tetragonal CsSc4FeOsTe2 [No. 123]
functional: DFT (r2SCAN)
net magnetic moment μ: 0.00 μB per atom

rhombohedral MoGa6Al7Sb6As7P [No. 146]
functional: r²SCAN+rVV10
remark: the magnetic order is undecided
net magnetic moment μ: 0.11 μB per atom

Hf11Ge2N10 [P-3m1]
functional: DFT (r2SCAN)
mass density: 12.71 g cm⁻³
ΔE vs. competing phases: 97 meV per atom
atomisation energy per atom: 7.10 eV per atom
Fermi-level density of states: 0.25 per eV per atom

(210) cubic RuTeSe surface [No. 198]
functional: r²SCAN+rVV10
remark: may be polar
surface formation energy: 1.48 J m-2

orthorhombic KMo2O5 [No. 71]
functional: r²SCANh
E_f: -1.95 eV per atom

orthorhombic NaBiSiO5 [No. 62]
functional: DFT (r2SCAN)
mass density: 5.37 g cm⁻³
ΔE vs. competing phases: 92 meV per atom
atomisation energy per atom: 4.65 eV per atom

rhombohedral MnHfO3 [No. 148]
functional: r²SCAN+U
mass density: 7.66 g cm⁻³
ΔE vs. competing phases: 31 meV per atom

tetragonal ordered BeTe0.25Se0.75 [No. 121]
functional: r²SCAN+rVV10
volume: 18.3 Å³ per atom